Computed values

DFT (LDA) predicts that scandium triiodide (Cmcm, #63) (remark: doubtful: it relaxed to a cell whose proportions differ from the given one's by over 8%) has an energy difference ΔE with respect to the P63/m phase of -12.68 meV per atom.